## In0.375Al0.625P0.9375Sb0.0625/Zn0.6875Mg0.3125S0.125Se0.875 on GaAs(110)
HSE06 + spin-orbit coupling results
VBO (In0.375Al0.625P0.9375Sb0.0625 relative to Zn0.6875Mg0.3125S0.125Se0.875): 0.776 eV
calculated band gap E_g of In0.375Al0.625P0.9375Sb0.0625: 1.91 eV
calculated band gap E_g of Zn0.6875Mg0.3125S0.125Se0.875: 2.68 eV

## trigonal HfSe2(0001)/trigonal ZrSe2(0001)
r2SCAN+rVV10 results
ideal work of separation (W_sep): 0.318 J m⁻²
shortest distance across the interface: 3.74 Å
interface dipole Δ: -0.0360 eV